{"compound": "gaseous SiOCl2", "system": "name: dichlorooxosilicon", "method": "G0W0@ωB97X-D3(BJ)//ωB97X-D3(BJ)", "remark": "not checked against measurements", "binding energy of occupied level 10 (counted from the highest, with levels of like energy grouped) [eV]": 26.5, "binding energy of occupied level 11 (counted from the highest, with levels of like energy grouped) [eV]": 27.2, "binding energy of occupied level 12 (counted from the highest, with levels of like energy grouped) [eV]": 29.2}
{"compound": "bare silicon (100) with p(2×2) dimer buckling", "system": "one impact of a neutral 50 eV Ar atom, incident at 75° from the normal, on a line that passes 1.56 Å from Si at the top and 1.55 Å from Si 0.7 Å below the top, slab at 0 K", "method": "r2SCAN+rVV10 on r2SCAN geometries", "remark": "not checked against measurements; one trajectory, not a mean; too near zero to tell its sign", "lasting energy change (of the relaxed slab and whatever left it, at rest, over the untouched slab and the free projectile) [eV]": 0.18}
{"compound": "4H-SiC", "system": "S_C-N_i, 4H polytype, charge 0, spin 1/2, on the hexagonal site of C, about C1 symmetry, nucleus: S with 1 N at 1.59 Å and 3 Si at 2.07 to 2.37 Å, part of the defect, 2.14 Å from the atom with the most spin", "method": "HSE06", "remark": "this charge is never the stable one; the isotropic part lacks core polarization", "isotropic ³³S hyperfine coupling a [MHz]": 34.5, "axial ³³S hyperfine coupling b (A∥ = a + 2b) [MHz]": 2.14}
{"compound": "hydroxylated rutile SnO2(110), with 4.7 terminal OH and 4.7 bridging OH per nm²", "system": "reaction O-SnMe3* + H2O → O-SnMe2(OH)* + CH4 (co-reactant's ligand exchange; following O-H* + SnMe4 → O-SnMe3* + CH4; the grafted Sn is bonded to one O of the surface), 1.29 nm² cell", "method": "RPBE//r2SCAN+rVV10", "remark": "not checked against measurements; other bonds change too; sensitive to the slab's thickness", "reaction energy (from the separated reactants to the separated products) [eV]": -0.86, "reaction energy (from the separated reactants to the adsorbed products, before desorption) [eV]": -0.74, "desorption energy of the gaseous product [eV]": -0.12}
{"compound": "amorphous GaZnO_x (Ga/Zn = 1/2)", "system": "O atom (bonded to 1 Ga and 2 Zn; 2.67 Å from the defect) at interstitial H (charge -1; as H on metal; nearest metals Zn at 1.6 Å, Zn at 1.7 Å, Ga at 2.5 Å, Zn at 2.9 Å and Zn at 2.9 Å)", "method": "r²SCAN", "remark": "such values missed their lab check; a learned potential made the glass; usually not the lowest form at this charge; includes a lasting rearrangement of the glass", "quadrupole coupling C_Q of ¹⁷O [MHz]": 5.08, "field-gradient asymmetry η": 0.79}
{"compound": "Cu", "space_group": "Fm-3m", "system": "Mn-Cl pair (Mn on Cu's site and Cl on Cu's site), 108-site supercell, 4.99 Å apart, on lattice sites 5.05 Å apart, sharing 1 host neighbour", "method": "r²SCAN", "change in the relaxation volume on pairing [Å³]": -0.1, "largest displacement of a host atom [Å]": 0.10, "Bader charge of Mn [e]": 0.73, "shortest Mn-Cu distance [Å]": 2.49, "displacement of Mn off the lattice site [Å]": 0.02, "Bader charge of Cl [e]": -0.61}
{"compound": "aqueous cleavage of the Si-H bond of Si(OSiH3)2(SiH3)-H (a cluster model of silicon's native oxide) by F⁻ with NH4⁺", "system": "reactants plus 3 explicit H2O, preformed etchant complex conc. 1 M, associative mechanism", "method": "LC-ωPBE-D3(BJ)/SMD//B3LYP-D4", "remark": "this method missed its lab check", "Gibbs energy of the reactant complex relative to the separated reactants (25 °C) [kJ/mol]": 23.6, "Gibbs energy of the first transition state relative to the separated reactants (Si-F forms, 25 °C) [kJ/mol]": 45.0, "Gibbs energy of the intermediate relative to the separated reactants (adduct, 25 °C) [kJ/mol]": 29.0, "Gibbs energy of the second transition state relative to the separated reactants (Si-N forms, Si-H breaks and H transfer, 25 °C) [kJ/mol]": 67.0, "Gibbs energy of the product complex relative to the separated reactants (25 °C) [kJ/mol]": -57.4}
{"compound": "RuAl", "space_group": "Pm-3m, #221", "system": "chromium diffusing by the vacancy mechanism, Al-site substitutional–vacancy pair, vacancy also on the Al site", "method": "PBEsol on r2SCAN geometries", "remark": "not checked against measurements; activation energies built on it missed their lab check", "migration barrier (in all three dimensions) [eV]": 3.54, "top of the highest hop in which the guest moves (above the lowest guest-vacancy pair) [eV]": 3.54}
{"compound": "ferroelectric orthorhombic HfO2", "system": "Sc_Hf-Ta_Hf, most favourable atomic arrangement for each defect charge", "method": "DD-r2SCAN", "remark": "not checked against measurements", "relaxation volume (charge 0) [Å³]": -2.9, "slope of the formation energy with tensile biaxial strain in the (001) plane (charge 0) [meV/%]": 67, "slope of the formation energy with tensile strain under uniaxial stress along [100] (charge 0) [meV/%]": 18}
{"compound": "Mo", "space_group": "Im-3m", "system": "Ar on Mo's site at the ⟨100⟩ edge dislocation, Burgers vector ⟨100⟩, line along ⟨011⟩, glide plane (011), one defect per 8.9 Å of line", "method": "PBEsol", "remark": "the same calculation in r2SCAN missed its lab check in other metals", "binding energy to the dislocation (positive if they attract) [eV]": 3.05}
{"compound": "reactant complex of the gas-phase reaction MoH2Cp2 + C6H5OH → MoH2(OC6H5)Cp + CpH", "system": "singlet; second reactant: a molecular model of a phenolic hydroxyl; surface modeled: an oxidised carbon mask, or a resist", "method": "ωB97X-D3(BJ)", "Mo-C distance (bond that the reaction breaks) [Å]": 2.23, "Mo-C Mayer bond order (bond that the reaction breaks)": 2.46, "H-O distance (bond that the reaction breaks) [Å]": 0.98, "H-O Mayer bond order (bond that the reaction breaks)": 0.91, "Mo-O distance (bond that the reaction forms) [Å]": 3.62, "Mo-O Mayer bond order (bond that the reaction forms)": 0.00}
{"compound": "otherwise adsorbate-free Si0.5Ge0.5(001) 2×1 surface, epitaxially strained to Si (−2.0%)", "system": "reaction Si2H5* → SiH2* + SiH3* (decomposition of an adsorbed fragment; the group's SiH3 moves to a surface Si atom that is two bonds from its site, and its Si atom bonds to a surface Ge atom that is two bonds from its site) at the two atoms of one dimer (Si-Si2H5 and Si-H), surface supercell of 2.36 nm²", "method": "r2SCAN+rVV10", "remark": "one random arrangement of the alloy; other bonds change too; the product isn't quite the equation's; the reference surface isn't in its lowest form", "zero-point correction to the reaction energy [eV]": -0.05}